Relaxed structures from a DFT study of Hf at the Σ9 (114)[1-10] symmetric tilt grain boundary in bcc Mo

They can include metastable forms and reference structures, such as a clean host or a free molecule. Learned potentials proposed many of the starting structures, and made any amorphous part.

A periodic cell (1 Hf and 143 Mo atoms), relaxed in r2SCAN with the first 20 atoms held:
144
Lattice="8.9117 0 0 0 9.4523 0 0 0 27.2938" pbc="T T T"
Mo 1.114 3.699 0.082
Mo 5.57 3.699 0.082
Mo 3.342 8.425 0.082
Mo 7.798 8.425 0.082
Mo 1.114 1.07 0.304
Mo 5.57 1.07 0.304
Mo 3.342 5.796 0.304
Mo 7.798 5.796 0.304
Mo 3.342 3.192 1.466
Mo 7.798 3.192 1.466
Mo 1.114 7.918 1.466
Mo 5.57 7.918 1.466
Mo 3.342 0.528 25.355
Mo 7.798 0.528 25.355
Mo 1.114 5.255 25.355
Mo 5.57 5.255 25.355
Mo 3.342 3.078 26.033
Mo 7.798 3.078 26.033
Mo 1.114 7.804 26.033
Mo 5.57 7.804 26.033
Mo 3.343 0.625 2.087
Mo 7.798 0.625 2.087
Mo 1.114 5.351 2.087
Mo 5.57 5.351 2.086
Mo 1.115 2.661 2.86
Mo 5.571 2.661 2.859
Mo 3.344 7.386 2.858
Mo 7.798 7.386 2.858
Mo 1.115 0.06 3.552
Mo 5.571 0.06 3.554
Mo 3.344 4.786 3.557
Mo 7.799 4.786 3.557
Mo 3.342 2.129 4.347
Mo 7.799 2.129 4.346
Mo 1.115 6.854 4.347
Mo 5.571 6.854 4.347
Mo 1.115 4.254 5.047
Mo 5.571 4.253 5.047
Mo 3.343 8.979 5.046
Mo 7.799 8.979 5.046
Mo 1.115 1.623 5.809
Mo 5.571 1.624 5.808
Mo 3.343 6.348 5.809
Mo 7.799 6.348 5.809
Mo 3.342 3.733 6.526
Mo 7.799 3.732 6.526
Mo 1.115 8.459 6.518
Mo 5.571 8.46 6.52
Mo 3.342 1.089 7.312
Mo 7.798 1.089 7.313
Mo 1.114 5.811 7.317
Mo 5.57 5.813 7.318
Mo 1.114 3.203 8.021
Mo 5.57 3.202 8.021
Mo 3.341 7.927 8.019
Mo 7.799 7.927 8.019
Mo 1.114 0.582 8.771
Mo 5.57 0.577 8.768
Mo 3.34 5.298 8.777
Mo 7.8 5.298 8.778
Mo 3.343 2.695 9.496
Mo 7.797 2.695 9.495
Mo 1.114 7.415 9.479
Mo 5.57 7.418 9.486
Mo 3.348 0.031 10.263
Mo 7.793 0.031 10.264
Mo 1.114 4.757 10.302
Mo 5.571 4.761 10.289
Mo 1.115 2.149 10.99
Mo 5.571 2.146 10.985
Mo 3.349 6.885 10.986
Mo 7.794 6.886 10.986
Mo 3.377 4.193 11.712
Mo 7.764 4.193 11.713
Mo 1.116 8.892 11.652
Mo 5.571 8.921 11.694
Mo 3.334 1.605 12.372
Mo 7.809 1.604 12.372
Mo 1.116 6.383 12.383
Mo 5.572 6.391 12.377
Mo 1.117 0.85 13.718
Mo 5.572 1.014 13.721
Hf 1.114 3.652 13.748
Mo 3.361 5.784 13.739
Mo 7.784 5.784 13.739
Mo 5.566 3.646 13.867
Mo 3.386 8.378 13.984
Mo 7.749 8.379 13.987
Mo 3.329 1.537 15.108
Mo 7.811 1.536 15.107
Mo 1.114 6.294 15.133
Mo 5.57 6.29 15.125
Mo 3.377 4.12 15.767
Mo 7.762 4.119 15.765
Mo 1.113 8.81 15.794
Mo 5.569 8.836 15.756
Mo 1.114 2.072 16.499
Mo 5.569 2.059 16.506
Mo 3.348 6.79 16.533
Mo 7.79 6.789 16.532
Mo 1.113 4.664 17.203
Mo 5.569 4.663 17.207
Mo 3.345 9.396 17.218
Mo 7.792 9.396 17.218
Mo 3.344 2.598 18.005
Mo 7.796 2.598 18.004
Mo 1.114 7.324 18.019
Mo 5.57 7.322 18.014
Mo 1.114 0.484 18.704
Mo 5.569 0.477 18.709
Mo 3.338 5.201 18.718
Mo 7.802 5.201 18.718
Mo 1.114 3.1 19.468
Mo 5.57 3.1 19.466
Mo 3.34 7.83 19.476
Mo 7.8 7.829 19.476
Mo 3.342 0.992 20.183
Mo 7.797 0.991 20.183
Mo 1.114 5.713 20.183
Mo 5.57 5.714 20.18
Mo 3.342 3.633 20.977
Mo 7.799 3.633 20.977
Mo 1.115 8.361 20.98
Mo 5.57 8.362 20.979
Mo 1.114 1.52 21.681
Mo 5.57 1.52 21.683
Mo 3.343 6.247 21.688
Mo 7.798 6.247 21.688
Mo 1.115 4.143 22.435
Mo 5.57 4.142 22.435
Mo 3.343 8.87 22.436
Mo 7.798 8.87 22.436
Mo 3.342 2.022 23.152
Mo 7.798 2.022 23.152
Mo 1.114 6.747 23.152
Mo 5.57 6.748 23.151
Mo 3.342 4.682 23.941
Mo 7.799 4.682 23.94
Mo 1.115 9.408 23.943
Mo 5.571 9.408 23.94
Mo 1.115 2.558 24.65
Mo 5.571 2.558 24.65
Mo 3.344 7.284 24.653
Mo 7.798 7.284 24.653

A periodic cell (1 Hf and 143 Mo atoms), relaxed in r2SCAN with the first 20 atoms held:
144
Lattice="8.9117 0 0 0 9.4523 0 0 0 27.2938" pbc="T T T"
Mo 1.114 3.699 0.082
Mo 5.57 3.699 0.082
Mo 3.342 8.425 0.082
Mo 7.798 8.425 0.082
Mo 1.114 1.07 0.304
Mo 5.57 1.07 0.304
Mo 3.342 5.796 0.304
Mo 7.798 5.796 0.304
Mo 3.342 3.192 1.466
Mo 7.798 3.192 1.466
Mo 1.114 7.918 1.466
Mo 5.57 7.918 1.466
Mo 3.342 0.528 25.355
Mo 7.798 0.528 25.355
Mo 1.114 5.255 25.355
Mo 5.57 5.255 25.355
Mo 3.342 3.078 26.033
Mo 7.798 3.078 26.033
Mo 1.114 7.804 26.033
Mo 5.57 7.804 26.033
Mo 3.342 0.627 2.088
Mo 7.798 0.627 2.089
Mo 1.114 5.353 2.087
Mo 5.571 5.353 2.086
Mo 1.115 2.665 2.861
Mo 5.571 2.665 2.861
Mo 3.343 7.39 2.862
Mo 7.799 7.389 2.862
Mo 1.115 0.065 3.555
Mo 5.571 0.064 3.555
Mo 3.343 4.791 3.558
Mo 7.799 4.79 3.558
Mo 3.343 2.135 4.348
Mo 7.798 2.135 4.349
Mo 1.114 6.86 4.349
Mo 5.571 6.86 4.349
Mo 1.116 4.26 5.049
Mo 5.571 4.26 5.049
Mo 3.343 8.985 5.048
Mo 7.799 8.985 5.048
Mo 1.115 1.631 5.811
Mo 5.571 1.631 5.811
Mo 3.343 6.354 5.814
Mo 7.798 6.353 5.817
Mo 3.342 3.741 6.527
Mo 7.799 3.741 6.531
Mo 1.115 8.467 6.522
Mo 5.57 8.467 6.522
Mo 3.342 1.098 7.315
Mo 7.798 1.098 7.317
Mo 1.114 5.823 7.32
Mo 5.57 5.823 7.32
Mo 1.112 3.213 8.023
Mo 5.571 3.213 8.023
Mo 3.341 7.936 8.024
Mo 7.798 7.938 8.025
Mo 1.112 0.587 8.774
Mo 5.57 0.586 8.774
Mo 3.341 5.306 8.786
Mo 7.797 5.306 8.795
Mo 3.342 2.704 9.495
Mo 7.798 2.703 9.505
Mo 1.114 7.431 9.488
Mo 5.57 7.431 9.488
Mo 3.342 0.041 10.267
Mo 7.798 0.051 10.273
Mo 1.11 4.773 10.295
Mo 5.573 4.773 10.294
Mo 1.111 2.165 10.981
Mo 5.573 2.165 10.98
Mo 3.343 6.898 10.992
Mo 7.799 6.92 10.986
Mo 3.342 4.196 11.73
Mo 1.12 8.937 11.696
Mo 5.566 8.937 11.696
Mo 7.797 4.203 11.751
Mo 3.343 1.624 12.367
Mo 7.798 1.652 12.396
Mo 1.135 6.394 12.375
Mo 5.552 6.394 12.374
Mo 1.209 3.675 13.646
Mo 1.143 1.03 13.717
Mo 5.544 1.029 13.717
Mo 5.468 3.672 13.652
Mo 7.8 5.87 13.67
Mo 3.344 5.782 13.753
Mo 3.338 8.392 13.938
Mo 7.797 8.43 13.98
Mo 7.798 1.397 15.102
Mo 3.342 1.565 15.109
Mo 1.104 6.293 15.121
Mo 5.58 6.293 15.122
Hf 7.798 4.047 15.586
Mo 3.342 4.115 15.745
Mo 1.136 8.822 15.752
Mo 5.546 8.822 15.753
Mo 1.118 2.052 16.508
Mo 5.564 2.052 16.508
Mo 3.341 6.792 16.521
Mo 7.797 6.79 16.53
Mo 1.141 4.662 17.227
Mo 5.541 4.662 17.227
Mo 3.341 9.386 17.212
Mo 7.796 9.368 17.22
Mo 3.341 2.582 18.008
Mo 7.797 2.57 18.012
Mo 1.118 7.314 18.009
Mo 5.565 7.314 18.009
Mo 1.119 0.459 18.71
Mo 5.564 0.459 18.71
Mo 3.342 5.188 18.704
Mo 7.797 5.181 18.691
Mo 1.119 3.095 19.464
Mo 5.564 3.094 19.464
Mo 3.341 7.817 19.473
Mo 7.797 7.819 19.479
Mo 3.341 0.983 20.182
Mo 7.798 0.988 20.173
Mo 1.111 5.708 20.19
Mo 5.572 5.708 20.19
Mo 3.342 3.626 20.975
Mo 7.798 3.627 20.979
Mo 1.111 8.356 20.975
Mo 5.572 8.356 20.975
Mo 1.114 1.514 21.68
Mo 5.571 1.514 21.68
Mo 3.342 6.238 21.676
Mo 7.798 6.237 21.676
Mo 1.113 4.138 22.433
Mo 5.571 4.139 22.433
Mo 3.342 8.865 22.436
Mo 7.798 8.865 22.437
Mo 7.798 2.019 23.147
Mo 3.342 2.018 23.15
Mo 1.113 6.743 23.155
Mo 5.571 6.744 23.155
Mo 3.343 4.679 23.942
Mo 7.799 4.678 23.942
Mo 1.115 9.405 23.939
Mo 5.57 9.406 23.938
Mo 3.343 7.281 24.649
Mo 7.798 7.281 24.645
Mo 1.115 2.555 24.651
Mo 5.571 2.555 24.652

A periodic cell (1 Hf and 144 Mo atoms), relaxed in r2SCAN with the first 20 atoms held:
145
Lattice="8.9117 0 0 0 9.4523 0 0 0 27.2938" pbc="T T T"
Mo 1.114 3.699 0.082
Mo 5.57 3.699 0.082
Mo 3.342 8.425 0.082
Mo 7.798 8.425 0.082
Mo 1.114 1.07 0.304
Mo 5.57 1.07 0.304
Mo 3.342 5.796 0.304
Mo 7.798 5.796 0.304
Mo 3.342 3.192 1.466
Mo 7.798 3.192 1.466
Mo 1.114 7.918 1.466
Mo 5.57 7.918 1.466
Mo 3.342 0.528 25.355
Mo 7.798 0.528 25.355
Mo 1.114 5.255 25.355
Mo 5.57 5.255 25.355
Mo 3.342 3.078 26.033
Mo 7.798 3.078 26.033
Mo 1.114 7.804 26.033
Mo 5.57 7.804 26.033
Mo 3.342 0.619 2.072
Mo 7.798 0.62 2.072
Mo 1.114 5.346 2.071
Mo 5.57 5.346 2.072
Mo 1.115 2.648 2.843
Mo 5.57 2.648 2.845
Mo 3.343 7.376 2.837
Mo 7.798 7.376 2.837
Mo 1.115 0.049 3.536
Mo 5.571 0.047 3.54
Mo 3.343 4.775 3.536
Mo 7.798 4.774 3.536
Mo 3.344 2.113 4.319
Mo 7.797 2.112 4.319
Mo 1.114 6.84 4.315
Mo 5.57 6.838 4.321
Mo 1.114 4.234 5.013
Mo 5.57 4.233 5.018
Mo 3.344 8.962 5.017
Mo 7.797 8.962 5.017
Mo 1.114 1.596 5.776
Mo 5.57 1.598 5.786
Mo 3.345 6.33 5.766
Mo 7.796 6.33 5.765
Mo 3.343 3.705 6.484
Mo 7.796 3.705 6.483
Mo 1.114 8.436 6.484
Mo 5.57 8.434 6.496
Mo 3.347 1.064 7.269
Mo 7.793 1.064 7.268
Mo 1.114 5.79 7.252
Mo 5.57 5.788 7.27
Mo 1.114 3.165 7.961
Mo 5.57 3.169 7.988
Mo 3.345 7.902 7.972
Mo 7.793 7.902 7.972
Mo 1.113 0.536 8.728
Mo 3.341 5.275 8.695
Mo 7.798 5.275 8.694
Mo 5.569 0.54 8.764
Mo 3.343 2.632 9.425
Mo 7.795 2.633 9.424
Mo 1.113 7.383 9.422
Mo 5.569 7.371 9.456
Mo 1.115 4.739 10.186
Mo 5.57 4.72 10.217
Mo 3.357 9.436 10.214
Mo 7.782 9.437 10.216
Mo 1.114 2.099 10.922
Mo 3.35 6.849 10.911
Mo 7.789 6.85 10.91
Mo 5.569 2.141 11.006
Mo 3.263 4.207 11.539
Mo 7.878 4.209 11.537
Mo 1.113 8.852 11.614
Mo 5.57 8.871 11.726
Mo 3.279 1.512 12.309
Mo 7.862 1.514 12.306
Mo 5.57 6.253 12.349
Mo 1.114 6.372 12.319
Mo 3.393 8.41 13.425
Mo 7.746 8.408 13.434
Mo 3.285 5.893 13.738
Mo 7.856 5.891 13.736
Mo 1.115 0.778 13.783
Mo 5.573 1.063 13.764
Hf 1.114 3.627 13.754
Mo 4.364 3.571 13.778
Mo 6.781 3.57 13.778
Mo 5.57 6.285 15.133
Mo 3.278 1.461 15.176
Mo 7.863 1.462 15.177
Mo 1.113 6.365 15.171
Mo 5.57 8.858 15.77
Mo 1.114 8.824 15.883
Mo 3.257 4.186 15.963
Mo 7.881 4.185 15.964
Mo 5.569 2.097 16.493
Mo 3.353 6.835 16.545
Mo 7.788 6.835 16.545
Mo 1.115 2.067 16.574
Mo 5.569 4.687 17.25
Mo 1.113 4.705 17.302
Mo 3.357 9.4 17.282
Mo 7.781 9.4 17.281
Mo 5.57 7.339 18.033
Mo 3.344 2.589 18.063
Mo 7.796 2.589 18.064
Mo 1.114 7.348 18.071
Mo 5.57 0.494 18.741
Mo 1.113 0.491 18.775
Mo 3.346 5.229 18.79
Mo 7.795 5.228 18.79
Mo 1.115 3.108 19.53
Mo 5.57 3.112 19.503
Mo 3.347 7.839 19.504
Mo 7.792 7.839 19.504
Mo 3.346 1.002 20.217
Mo 7.793 1.002 20.217
Mo 1.113 5.732 20.233
Mo 5.57 5.728 20.211
Mo 3.343 3.641 21.008
Mo 7.797 3.641 21.008
Mo 1.115 8.372 21.016
Mo 5.571 8.37 21.004
Mo 1.114 1.529 21.718
Mo 5.569 1.53 21.709
Mo 3.345 6.259 21.721
Mo 7.796 6.26 21.721
Mo 5.57 4.15 22.456
Mo 1.114 4.152 22.462
Mo 3.343 8.877 22.455
Mo 7.796 8.876 22.455
Mo 3.343 2.028 23.171
Mo 7.796 2.028 23.171
Mo 1.114 6.755 23.174
Mo 5.569 6.753 23.168
Mo 3.343 4.685 23.956
Mo 7.798 4.686 23.956
Mo 1.114 9.414 23.961
Mo 5.57 9.411 23.957
Mo 1.114 2.56 24.667
Mo 5.571 2.559 24.665
Mo 3.343 7.284 24.671
Mo 7.798 7.285 24.671

A periodic cell (1 Hf and 143 Mo atoms), relaxed in r2SCAN with the first 20 atoms held:
144
Lattice="8.9117 0 0 0 9.4523 0 0 0 27.2938" pbc="T T T"
Mo 1.114 3.699 0.082
Mo 5.57 3.699 0.082
Mo 3.342 8.425 0.082
Mo 7.798 8.425 0.082
Mo 1.114 1.07 0.304
Mo 5.57 1.07 0.304
Mo 3.342 5.796 0.304
Mo 7.798 5.796 0.304
Mo 3.342 3.192 1.466
Mo 7.798 3.192 1.466
Mo 1.114 7.918 1.466
Mo 5.57 7.918 1.466
Mo 3.342 0.528 25.355
Mo 7.798 0.528 25.355
Mo 1.114 5.255 25.355
Mo 5.57 5.255 25.355
Mo 3.342 3.078 26.033
Mo 7.798 3.078 26.033
Mo 1.114 7.804 26.033
Mo 5.57 7.804 26.033
Mo 3.342 0.618 2.089
Mo 7.798 0.618 2.089
Mo 1.114 5.345 2.086
Mo 5.57 5.345 2.087
Mo 1.115 2.65 2.859
Mo 5.571 2.651 2.858
Mo 3.343 7.377 2.86
Mo 7.799 7.377 2.86
Mo 1.115 0.047 3.556
Mo 5.571 0.048 3.556
Mo 3.343 4.774 3.556
Mo 7.799 4.774 3.556
Mo 3.343 2.114 4.345
Mo 7.799 2.114 4.345
Mo 1.114 6.839 4.345
Mo 5.571 6.839 4.345
Mo 1.115 4.235 5.044
Mo 5.571 4.235 5.046
Mo 3.343 8.958 5.046
Mo 7.799 8.959 5.046
Mo 1.115 1.599 5.809
Mo 5.571 1.6 5.808
Mo 3.343 6.325 5.814
Mo 7.799 6.325 5.814
Mo 3.343 3.708 6.522
Mo 7.799 3.708 6.522
Mo 1.115 8.433 6.521
Mo 5.57 8.433 6.522
Mo 3.343 1.058 7.31
Mo 7.798 1.058 7.31
Mo 1.114 5.787 7.31
Mo 5.57 5.786 7.311
Mo 1.114 3.173 8.013
Mo 5.57 3.17 8.017
Mo 3.342 7.892 8.025
Mo 7.797 7.892 8.025
Mo 1.113 0.535 8.777
Mo 5.569 0.535 8.776
Mo 3.343 5.263 8.788
Mo 7.796 5.263 8.788
Mo 3.342 2.656 9.484
Mo 7.798 2.656 9.483
Mo 1.114 7.377 9.491
Mo 5.57 7.378 9.491
Mo 1.114 4.727 10.277
Mo 5.57 4.724 10.282
Mo 3.342 9.439 10.268
Mo 7.798 9.439 10.267
Mo 1.114 2.112 10.956
Mo 5.57 2.108 10.974
Mo 3.341 6.846 10.995
Mo 7.799 6.846 10.995
Mo 3.344 4.141 11.729
Mo 7.797 4.141 11.729
Mo 1.115 8.87 11.724
Mo 5.571 8.865 11.712
Mo 3.335 1.571 12.342
Mo 7.807 1.57 12.341
Mo 1.116 6.311 12.389
Mo 5.572 6.316 12.384
Mo 1.113 3.658 13.473
Mo 5.569 3.655 13.523
Mo 1.117 0.993 13.709
Mo 5.572 1.001 13.72
Mo 3.349 5.725 13.763
Mo 7.798 5.725 13.763
Mo 3.349 8.353 13.819
Mo 7.784 8.353 13.821
Mo 3.418 1.592 15.054
Mo 7.723 1.593 15.054
Mo 1.115 6.294 15.12
Mo 5.571 6.299 15.12
Mo 1.114 8.83 15.725
Mo 5.57 8.85 15.747
Mo 3.367 4.15 15.79
Mo 7.774 4.15 15.791
Hf 1.114 2.149 16.405
Mo 5.57 2.11 16.489
Mo 3.351 6.836 16.503
Mo 7.789 6.835 16.503
Mo 5.569 4.718 17.223
Mo 3.337 9.433 17.188
Mo 7.802 9.433 17.188
Mo 1.114 4.777 17.259
Mo 3.374 2.644 18.016
Mo 7.767 2.644 18.016
Mo 1.114 7.349 17.997
Mo 5.57 7.363 17.996
Mo 1.113 0.487 18.732
Mo 5.57 0.499 18.7
Mo 3.349 5.241 18.726
Mo 7.791 5.241 18.726
Mo 1.114 3.121 19.454
Mo 5.57 3.126 19.458
Mo 3.348 7.854 19.467
Mo 7.792 7.854 19.467
Mo 3.348 1.014 20.177
Mo 7.792 1.014 20.177
Mo 5.57 5.741 20.181
Mo 1.114 5.751 20.196
Mo 3.339 3.659 20.985
Mo 7.802 3.659 20.986
Mo 1.114 8.391 20.961
Mo 5.57 8.383 20.972
Mo 1.114 1.545 21.689
Mo 5.57 1.541 21.678
Mo 3.339 6.273 21.685
Mo 7.801 6.273 21.686
Mo 1.114 4.159 22.433
Mo 5.57 4.16 22.429
Mo 3.341 8.889 22.428
Mo 7.799 8.889 22.429
Mo 3.341 2.035 23.15
Mo 7.798 2.035 23.149
Mo 1.114 6.762 23.157
Mo 5.57 6.763 23.151
Mo 3.343 4.692 23.948
Mo 7.799 4.692 23.948
Mo 1.115 9.417 23.933
Mo 5.571 9.418 23.939
Mo 1.115 2.564 24.654
Mo 5.571 2.563 24.653
Mo 3.343 7.293 24.65
Mo 7.798 7.293 24.651

A periodic cell (1 Hf and 143 Mo atoms), relaxed in r2SCAN with the first 20 atoms held:
144
Lattice="8.9117 0 0 0 9.4523 0 0 0 27.2938" pbc="T T T"
Mo 1.114 3.699 0.082
Mo 5.57 3.699 0.082
Mo 3.342 8.425 0.082
Mo 7.798 8.425 0.082
Mo 1.114 1.07 0.304
Mo 5.57 1.07 0.304
Mo 3.342 5.796 0.304
Mo 7.798 5.796 0.304
Mo 3.342 3.192 1.466
Mo 7.798 3.192 1.466
Mo 1.114 7.918 1.466
Mo 5.57 7.918 1.466
Mo 3.342 0.528 25.355
Mo 7.798 0.528 25.355
Mo 1.114 5.255 25.355
Mo 5.57 5.255 25.355
Mo 3.342 3.078 26.033
Mo 7.798 3.078 26.033
Mo 1.114 7.804 26.033
Mo 5.57 7.804 26.033
Mo 3.343 0.622 2.087
Mo 7.798 0.622 2.085
Mo 1.115 5.349 2.09
Mo 5.57 5.349 2.09
Mo 1.115 2.655 2.858
Mo 5.572 2.656 2.858
Mo 3.344 7.382 2.861
Mo 7.799 7.381 2.865
Mo 1.116 0.055 3.555
Mo 5.571 0.055 3.555
Mo 3.344 4.779 3.556
Mo 7.8 4.779 3.556
Mo 3.343 2.121 4.347
Mo 1.114 6.846 4.342
Mo 5.572 6.846 4.342
Mo 7.799 2.123 4.35
Mo 1.115 4.244 5.047
Mo 5.573 4.244 5.047
Mo 3.343 8.969 5.045
Mo 7.799 8.97 5.043
Mo 1.116 1.613 5.81
Mo 5.571 1.613 5.81
Mo 3.343 6.335 5.82
Mo 7.8 6.333 5.82
Mo 3.343 3.72 6.528
Mo 7.799 3.721 6.522
Mo 1.113 8.449 6.522
Mo 5.573 8.449 6.522
Mo 3.343 1.074 7.315
Mo 7.798 1.079 7.32
Mo 1.11 5.801 7.305
Mo 5.574 5.801 7.305
Mo 1.119 3.188 8.022
Mo 5.566 3.188 8.022
Mo 3.342 7.907 8.02
Mo 7.798 7.91 8.013
Mo 1.119 0.549 8.767
Mo 5.565 0.549 8.768
Mo 3.342 5.277 8.79
Mo 7.798 5.272 8.803
Mo 3.343 2.666 9.491
Mo 7.799 2.656 9.482
Mo 1.118 7.401 9.487
Mo 5.567 7.401 9.487
Mo 3.343 0.016 10.276
Mo 1.144 4.748 10.264
Mo 5.542 4.748 10.263
Mo 7.799 9.447 10.256
Mo 1.116 2.125 10.986
Mo 5.571 2.125 10.986
Mo 3.344 6.877 10.993
Mo 7.799 6.874 10.981
Mo 3.343 4.18 11.719
Mo 1.141 8.893 11.698
Mo 5.546 8.894 11.699
Hf 7.798 4.11 11.899
Mo 7.8 1.446 12.379
Mo 3.344 1.633 12.381
Mo 1.116 6.37 12.373
Mo 5.572 6.37 12.372
Mo 1.141 1.02 13.731
Mo 5.548 1.021 13.732
Mo 3.344 5.773 13.732
Mo 7.801 5.892 13.799
Mo 1.172 3.678 13.95
Mo 3.34 8.381 13.925
Mo 5.508 3.678 13.951
Mo 7.796 8.436 14.024
Mo 3.342 1.558 15.12
Mo 7.798 1.59 15.091
Mo 1.13 6.3 15.129
Mo 5.554 6.299 15.128
Mo 7.797 4.142 15.715
Mo 3.341 4.125 15.753
Mo 1.117 8.86 15.758
Mo 5.566 8.86 15.757
Mo 1.11 2.087 16.509
Mo 5.573 2.087 16.509
Mo 3.341 6.81 16.524
Mo 7.797 6.825 16.541
Mo 1.109 4.685 17.211
Mo 5.573 4.685 17.211
Mo 3.341 9.412 17.217
Mo 7.797 9.42 17.216
Mo 3.342 2.615 18.006
Mo 7.798 2.616 17.997
Mo 1.114 7.342 18.012
Mo 5.57 7.342 18.011
Mo 1.114 0.492 18.707
Mo 5.569 0.492 18.707
Mo 3.342 5.213 18.709
Mo 7.798 5.212 18.7
Mo 1.113 3.114 19.466
Mo 5.571 3.115 19.466
Mo 3.342 7.841 19.473
Mo 7.798 7.846 19.474
Mo 3.342 1.003 20.182
Mo 7.798 1.005 20.182
Mo 1.114 5.728 20.182
Mo 5.57 5.728 20.182
Mo 3.343 3.644 20.976
Mo 7.798 3.645 20.974
Mo 1.115 8.371 20.978
Mo 5.57 8.371 20.978
Mo 1.114 1.53 21.682
Mo 5.571 1.53 21.682
Mo 3.342 6.255 21.682
Mo 7.798 6.254 21.681
Mo 1.115 4.151 22.433
Mo 5.57 4.151 22.433
Mo 3.343 8.878 22.434
Mo 7.798 8.878 22.435
Mo 3.342 2.028 23.152
Mo 7.798 2.029 23.151
Mo 1.114 6.754 23.151
Mo 5.571 6.755 23.151
Mo 3.343 4.687 23.941
Mo 7.799 4.687 23.94
Mo 1.115 9.412 23.941
Mo 5.571 9.412 23.94
Mo 1.115 2.562 24.648
Mo 5.571 2.562 24.649
Mo 3.343 7.288 24.65
Mo 7.799 7.287 24.651

A periodic cell (1 Hf and 143 Mo atoms), relaxed in r2SCAN with the first 20 atoms held:
144
Lattice="8.9117 0 0 0 9.4523 0 0 0 27.2938" pbc="T T T"
Mo 1.114 3.699 0.082
Mo 5.57 3.699 0.082
Mo 3.342 8.425 0.082
Mo 7.798 8.425 0.082
Mo 1.114 1.07 0.304
Mo 5.57 1.07 0.304
Mo 3.342 5.796 0.304
Mo 7.798 5.796 0.304
Mo 3.342 3.192 1.466
Mo 7.798 3.192 1.466
Mo 1.114 7.918 1.466
Mo 5.57 7.918 1.466
Mo 3.342 0.528 25.355
Mo 7.798 0.528 25.355
Mo 1.114 5.255 25.355
Mo 5.57 5.255 25.355
Mo 3.342 3.078 26.033
Mo 7.798 3.078 26.033
Mo 1.114 7.804 26.033
Mo 5.57 7.804 26.033
Mo 3.342 0.626 2.088
Mo 7.799 0.627 2.087
Mo 1.114 5.353 2.092
Mo 5.57 5.353 2.09
Mo 1.115 2.666 2.858
Mo 5.571 2.664 2.859
Mo 3.344 7.392 2.861
Mo 7.799 7.392 2.861
Mo 1.115 0.065 3.562
Mo 5.572 0.066 3.557
Mo 3.344 4.792 3.551
Mo 7.799 4.793 3.551
Mo 3.342 2.136 4.347
Mo 7.799 2.136 4.348
Mo 1.115 6.862 4.342
Mo 5.571 6.864 4.347
Mo 1.115 4.261 5.049
Mo 5.571 4.262 5.052
Mo 3.342 8.989 5.052
Mo 7.8 8.99 5.051
Mo 1.115 1.638 5.803
Mo 5.571 1.634 5.815
Mo 3.34 6.365 5.811
Mo 7.801 6.364 5.811
Mo 3.339 3.748 6.516
Mo 7.802 3.748 6.516
Mo 1.115 8.477 6.538
Mo 5.571 8.47 6.527
Mo 3.347 1.1 7.314
Mo 7.792 1.1 7.315
Mo 1.114 5.837 7.3
Mo 5.57 5.827 7.315
Mo 1.114 3.208 8.034
Mo 5.57 3.213 8.031
Mo 3.347 7.938 8.027
Mo 7.793 7.938 8.027
Mo 1.113 0.57 8.752
Mo 5.569 0.58 8.783
Mo 3.348 5.322 8.768
Mo 7.791 5.322 8.769
Mo 3.375 2.719 9.479
Mo 7.765 2.719 9.479
Mo 1.114 7.424 9.501
Mo 5.57 7.436 9.5
Mo 1.115 4.85 10.241
Mo 3.338 0.051 10.291
Mo 7.803 0.051 10.291
Mo 5.57 4.795 10.272
Mo 5.571 2.174 11.001
Mo 3.352 6.907 11.006
Mo 7.79 6.907 11.006
Hf 1.115 2.213 11.086
Mo 3.368 4.208 11.691
Mo 7.774 4.207 11.692
Mo 1.115 8.891 11.729
Mo 5.571 8.91 11.711
Mo 3.423 1.638 12.43
Mo 7.72 1.638 12.431
Mo 1.116 6.361 12.388
Mo 5.572 6.362 12.388
Mo 5.571 0.997 13.744
Mo 3.348 5.727 13.73
Mo 7.797 5.727 13.73
Mo 1.116 0.985 13.754
Mo 3.349 8.353 13.937
Mo 7.785 8.353 13.938
Mo 1.112 3.644 14.038
Mo 5.567 3.649 13.999
Mo 3.333 1.515 15.141
Mo 7.805 1.515 15.142
Mo 1.113 6.244 15.116
Mo 5.569 6.247 15.121
Mo 1.113 8.808 15.747
Mo 3.342 4.084 15.751
Mo 7.795 4.083 15.751
Mo 5.569 8.803 15.756
Mo 1.113 2.046 16.535
Mo 5.568 2.041 16.517
Mo 3.34 6.77 16.517
Mo 7.797 6.77 16.517
Mo 1.113 4.65 17.222
Mo 5.569 4.647 17.218
Mo 3.34 9.369 17.219
Mo 7.797 9.37 17.219
Mo 3.341 2.579 18.014
Mo 7.798 2.579 18.014
Mo 1.113 7.302 18.008
Mo 5.569 7.303 18.009
Mo 1.113 0.454 18.709
Mo 5.569 0.453 18.71
Mo 3.342 5.181 18.708
Mo 7.796 5.181 18.708
Mo 1.114 3.085 19.475
Mo 5.57 3.083 19.472
Mo 3.342 7.808 19.47
Mo 7.797 7.808 19.47
Mo 3.342 0.973 20.186
Mo 7.798 0.973 20.186
Mo 1.114 5.702 20.187
Mo 5.57 5.7 20.186
Mo 3.342 3.621 20.98
Mo 7.798 3.621 20.98
Mo 1.114 8.347 20.978
Mo 5.57 8.347 20.978
Mo 1.114 1.508 21.685
Mo 5.57 1.508 21.685
Mo 3.342 6.235 21.683
Mo 7.798 6.234 21.683
Mo 1.115 4.134 22.437
Mo 5.57 4.134 22.436
Mo 3.343 8.86 22.436
Mo 7.798 8.86 22.436
Mo 3.342 2.015 23.153
Mo 7.798 2.015 23.153
Mo 1.114 6.742 23.153
Mo 5.57 6.741 23.153
Mo 3.343 4.676 23.941
Mo 7.799 4.676 23.941
Mo 1.115 9.402 23.94
Mo 5.571 9.402 23.94
Mo 1.115 2.553 24.651
Mo 5.571 2.554 24.652
Mo 3.343 7.28 24.651
Mo 7.798 7.28 24.651
